Calculated properties

## O9Te4 (space group R-3), tin-on-tellurium substitution (Sn_Te) (4-fold site), 1 in 8
GLLB-SC results
calculated largest Eg near the Fermi energy: 3.961 eV
calculated highest occupied to lowest unoccupied eigenvalue gap: 3.961 eV

## ordered Sn0.25Si0.75 (space group Cm), neutral tin vacancy (V_Sn), 40-atom cell
r²SCAN results
calculated highest occupied to lowest unoccupied eigenvalue gap: 0.000 eV